{"formula": "monoclinic scandium titanium nitride ScTi₄N₄", "sg": "C2/c", "xc": "DFT (r2SCAN)", "volume [Å³ per atom]": 11}
{"formula": "hexagonal magnesium platinum germanide MgPtGe(303̄2) surface", "sg": "P6̄2m", "xc": "DFT (r2SCAN)", "γ_surf [J/m2]": 1.0}
{"formula": "cubic magnesium sulfide MgS₂", "sg": "Pa3̄", "xc": "hybrid DFT (HSE06)", "calculated bandgap energy [eV]": 3.5}
{"formula": "tetragonal niobium tetratelluride(100) surface", "sg": "P4/mcc", "xc": "r2SCAN+rVV10", "γ_surf [J/m2]": 0.3}
{"formula": "monoclinic Th₃CdGdCa₄Br₂₃", "sg": "Pm", "xc": "r2SCAN+rVV10", "remark": "the magnetic order is undecided", "total magnetic moment per atom [μB/atom]": 0.2}
{"formula": "SrNiO3", "sg": "R-3m", "xc": "r2SCAN+U", "density [g/cc]": 5.58, "energy relative to the most stable decomposition products [meV atom⁻¹]": 63}
{"formula": "tetragonal chromium gold boride Cr₂AuB₂", "sg": "I4̄m2", "xc": "DFT (r2SCAN)", "G [GPa]": 118, "modulus of elasticity [GPa]": 295}
{"formula": "tetragonal cadmium palladium indium telluride CdPdIn₂Te₄", "sg": "I4̄2m", "xc": "r2SCAN+rVV10", "density [g/cc]": 6.01, "cohesion energy [eV/atom]": 2.99, "total DOS at the Fermi energy [per eV per atom]": 0.018}
{"formula": "rhombohedral yttrium rhodium telluride Y₉RhTe₈(21̄1̄6) surface", "sg": "R3̄", "xc": "RPBE", "RPBE ΔE_ads(*H) [eV]": -0.72}
{"formula": "trigonal hafnium indium gallium boride Hf₂₄In₇Ga₈B₂₄(0001) surface", "sg": "P321", "xc": "DFT (r2SCAN)", "remark": "on (0001), O next to In, H to Ga", "ΔE‡_diss from H₂O(g) (r²SCAN) [eV]": 0.66, "dissociation barrier of adsorbed H₂O (r2SCAN) [eV]": 0.92, "H₂O dissociation TS energy (r2SCAN) [eV]": 0.66, "H₂O dissociated-state energy with the fragments next to each other (r2SCAN meta-GGA) [eV]": -0.19}
{"formula": "monoclinic CsAsS₃", "sg": "C2/m", "xc": "r2SCAN+rVV10, Reuss's bound at 300 K", "BR (300 K, r2SCAN) [GPa]": 11.9}
{"formula": "tetragonal ordered Mg₀.₅Zn₀.₅Se", "sg": "P4̄m2", "xc": "DFT (r2SCAN)", "bulk modulus K [GPa]": 57}
{"formula": "monoclinic Mg₂Ag₃SbO₆", "sg": "C2/m", "xc": "r2SCANh", "calculated bandgap energy [eV]": 2.2}
{"formula": "orthorhombic MgSc₄Sb₄Te", "sg": "Immm", "xc": "r2SCAN+rVV10", "calculated bandgap energy [eV]": 0.0}
{"formula": "rhombohedral hafnium tungsten carbide Hf₃WC₄(101̄7) surface", "sg": "R3̄m", "xc": "DFT (r2SCAN)", "remark": "perhaps lowered by a distortion", "γ_surf [J/m2]": 2.7}
{"formula": "monoclinic strontium oxide Sr₁₂O₁₁", "sg": "P2/m", "xc": "DFT (r2SCAN)", "volume [Å³ per atom]": 18}
{"formula": "rhombohedral bismuth selenide Bi₁₀Se₃", "sg": "R3̄m", "xc": "r2SCAN+rVV10", "E_f [eV/atom]": -0.2}
{"formula": "tetragonal intermetallic FeNi₂Cu", "sg": "P4/mmm", "xc": "DFT (r2SCAN)", "E_f [eV/atom]": 0.0}
{"formula": "CuTi3S6", "sg": "R3m", "xc": "DFT (r2SCAN)", "volume [Å³ per atom]": 19}
{"formula": "tetragonal scandium bismuth arsenide Sc₂BiAs", "sg": "P4/nmm", "xc": "DFT (r2SCAN)", "total magnetic moment per atom [μB/atom]": 0.0}
{"formula": "NaCu3O4", "sg": "Pm-3n", "case": "(211) surface", "xc": "r2SCAN+U+rVV10", "workfunction [eV]": 5.6}
{"formula": "triclinic cerium platinum zirconium oxide Ce₈Pt₂ZrO₂₀", "sg": "P1", "xc": "r2SCAN+U", "G [GPa]": 67, "modulus of elasticity [GPa]": 179}
{"formula": "tetragonal barium gallium oxide Ba₆Ga₂O₉", "sg": "I4/m", "xc": "DFT (r2SCAN)", "volume [Å³ per atom]": 18}
{"formula": "monoclinic HfAgCsTe₂S", "sg": "P2₁/m", "xc": "r2SCAN+rVV10", "total magnetic moment per atom [μB/atom]": 0.0}
{"formula": "beta-manganese(IV) oxide", "sg": "P4₂/mnm", "xc": "r2SCAN+rVV10", "G [GPa]": 109, "modulus of elasticity [GPa]": 288}
{"formula": "hexagonal intermetallic KCu₂Au₃(112̄0) surface", "sg": "P6/mmm", "xc": "r2SCAN+rVV10", "γ_surf [J/m2]": 1.1}
{"formula": "rhombohedral MgGeS₂", "sg": "R3̄m", "xc": "r2SCAN+rVV10", "E_f [eV/atom]": -0.9}
{"formula": "trigonal potassium scandium zirconium sulfide KSc₃Zr₂S₆", "sg": "P3̄m1", "xc": "DFT (r2SCAN)", "total magnetic moment per atom [μB/atom]": 0.0}
{"formula": "trigonal tantalum indium carbide Ta₃In₂C₂(0001) surface", "sg": "P3̄m1", "case": "slab: large", "xc": "RPBE", "RPBE ΔE_ads(*O) [eV]": 0.25, "RPBE Ead(CH₃) [eV]": 0.73, "ΔE(*O) − ΔE(*CH₃) (GGA-RPBE) [eV]": -0.49}
{"formula": "Li2Te2O5", "sg": "P21", "xc": "DFT (r2SCAN)", "G [GPa]": 27, "modulus of elasticity [GPa]": 63}
{"formula": "trigonal barium lanthanum hafnium nitride BaLa₆Hf₁₄N₂₁", "sg": "P3̄", "xc": "DFT (r2SCAN)", "bulk modulus K [GPa]": 197}
{"formula": "monoclinic TiCu₂Si₄O₁₂", "sg": "C2/m", "xc": "r2SCAN+U+rVV10", "density [g/cc]": 3.53, "energy relative to the most stable decomposition products [meV atom⁻¹]": 58}